Calculated properties

We ran DFT (LDA) on the (001) surface plane of SrPb2F6 [Immm, #71] (thickness t = 18.6 Å) (remark: doubtful: it includes the strain energy of another functional's geometry) and found that its surface formation energy is 0.40 J/m².

We ran HSE12s on the (100) surface plane of Pt4Pd3Sb [I4/mmm, #139] (thickness t = 6.0 Å) (remark: doubtful: it includes the strain energy of another functional's geometry) and found that its surface formation energy is 1.52 J/m².

We ran DFT (r2SCAN) on the (100) surface plane of ZnIn2SnSb4 [I-42m, #121] (thickness t = 9.6 Å) and found that its surface formation energy is 0.70 J/m².

We ran DFT (LDA) on the (010) surface plane of Ga2Al2NP3 [Cm, #8] (thickness t = 5.5 Å) (remark: doubtful: it includes the strain energy of another functional's geometry) and found that its surface formation energy is 1.07 J/m².

When the (100) surface of InGaPSb [Pmm2] (6.3 Å film) is calculated with rev-vdW-DF2 (remark: doubtful: it includes the strain energy of another functional's geometry), the surface formation energy is 0.56 J/m².

We ran DFT (LDA) on the (100) surface plane of SrCrMn2F8 [Cmmm, #65] (thickness t = 10.5 Å) (remark: not the ground state; doubtful: it includes the strain energy of another functional's geometry) and found that its surface formation energy is 0.52 J/m².

We ran MACE-MPA-0 (machine-learned potential) on the (110) surface plane of Li2CdSb [Fm-3m, #225] (thickness t = 7.1 Å) and found that its surface formation energy is 0.41 J/m².

When the (100) surface plane of Rb2TiCl4Br2 [I4/mmm, #139] (thickness t = 10.7 Å) is calculated with DFT-PBEsol, the surface formation energy is 0.09 J/m².

We ran SG4 on the (010) surface of HgZnSe2 [Cm] (8.3 Å film) (remark: doubtful: it includes the strain energy of another functional's geometry) and found that its surface formation energy is 0.22 J/m².

When the (0001) surface plane of Mg2In3 [R-3m, #166] (thickness t = 12.2 Å) is calculated with HISS (remark: doubtful: it includes the strain energy of another functional's geometry), the surface formation energy is 0.60 J/m².

We ran BEEF-vdW on the (100) surface plane of PbSbO2I [Cmcm, #63] (thickness t = 11.5 Å) (remark: doubtful: it includes the strain energy of another functional's geometry) and found that its surface formation energy is 0.45 J/m².

When the (010) surface plane of RuIrO4 [Cmmm, #65] (thickness t = 9.5 Å) is calculated with DFT-PBEsol, the surface formation energy is 1.52 J/m².

We ran HSE03 on the (101) surface plane of CaSc4Ga5 [P4/mmm, #123] (thickness t = 9.9 Å) (remark: doubtful: it includes the strain energy of another functional's geometry) and found that its surface formation energy is 1.29 J/m².

We ran BEEF-vdW on the (001) surface plane of ordered Hf0.5Ti0.5WO4 [Immm, #71] (thickness t = 6.9 Å) (remark: doubtful: it includes the strain energy of another functional's geometry) and found that its surface formation energy is 0.90 J/m².

We ran SevenNet-l3i5 (machine-learned potential) on the (110) surface plane of Ca2CdAs2 [Cmc21, #36] (thickness t = 12.4 Å) and found that its surface formation energy is 0.76 J/m².

We ran PET-MAD-S 1.6 (machine-learned potential) on the (100) surface plane of CaZn2Si2 [I4/mmm, #139] (thickness t = 8.3 Å) and found that its surface formation energy is 0.95 J/m².

We ran DFT-PBEsol on the (110) surface of Sc4TiSb5 [I4/mmm] (11.5 Å film) and found that its surface formation energy is 0.60 J/m².

When the (11-20) surface of MnFe2Ni [P3m1] (4.9 Å film) is calculated with DFT (r2SCAN), the surface formation energy is 1.82 J/m².

We ran MS1 on the (100) surface plane of AgSbS2 [P2/c, #13] (thickness t = 9.8 Å) (remark: doubtful: it includes the strain energy of another functional's geometry) and found that its surface formation energy is 0.06 J/m².

We ran MEAM (force field) on the (0001) surface plane of PdNi2 [P-3m1, #164] (thickness t = 12.4 Å) and found that its surface formation energy is 1.32 J/m².

When the (11-20) surface plane of AlNbCN [P3m1, #156] (thickness t = 9.7 Å) is calculated with r2SCAN+SOC (remark: doubtful: it includes the strain energy of another functional's geometry), the surface formation energy is 1.57 J/m².

When the (110) surface plane of MnAuCuAl [F-43m, #216] (thickness t = 8.6 Å) is calculated with MACE-MPA-0 (machine-learned potential), the surface formation energy is 1.13 J/m².

When the (311) surface plane of Cr [Im-3m, #229] (thickness t = 3.8 Å) is calculated with PET-OMat-S (machine-learned potential), the surface formation energy is 3.24 J/m². In the lab, Cr (Im-3m) shows a mean surface energy of 2.3 J/m² (solid-vapor, at the melting point).

When the (010) surface plane of Ta2Rh3 [Fdd2, #43] (thickness t = 9.8 Å) is calculated with hybrid DFT (HSE06) (remark: doubtful: it includes the strain energy of another functional's geometry), the surface formation energy is 2.94 J/m².

When the (100) surface plane of AgIn [P21/m, #11] (thickness t = 6.5 Å) is calculated with DFT-PBEsol, the surface formation energy is 0.67 J/m².

When the (11-20) surface plane of LiSbO3 [R-3c, #167] (thickness t = 5.2 Å) is calculated with DFT-PBEsol, the surface formation energy is 1.31 J/m².

We ran hybrid DFT (HSE06) on the (10-10) surface plane of Sc3Pt2Ag3 [P-62m, #189] (thickness t = 12.5 Å) (remark: doubtful: it includes the strain energy of another functional's geometry) and found that its surface formation energy is 1.74 J/m².

We ran DFT (r2SCAN) on the (110) surface plane of Zr3Pd5 [P4/mmm, #123] (thickness t = 12.2 Å) and found that its surface formation energy is 1.54 J/m².

We ran r2SCAN+rVV10 on the (110) surface plane of La2RhSn4 [Amm2, #38] (thickness t = 4.8 Å) and found that its surface formation energy is 1.08 J/m².

We ran hybrid DFT (HSE06) on the (110) surface plane of NaO3 [Imm2, #44] (thickness t = 13.4 Å) (remark: doubtful: it includes the strain energy of another functional's geometry) and found that its surface formation energy is 0.02 J/m².

We ran DFT (LDA) on the (11-20) surface plane of LiTaO2 [P63/mmc, #194] (thickness t = 4.3 Å) (remark: doubtful: it includes the strain energy of another functional's geometry) and found that its surface formation energy is 2.80 J/m².

When the (100) surface plane of ordered GaP0.4Sb0.6 [Imm2, #44] (thickness t = 6.2 Å) is calculated with PBEsol+D3(BJ) (remark: doubtful: it includes the strain energy of another functional's geometry), the surface formation energy is 0.94 J/m².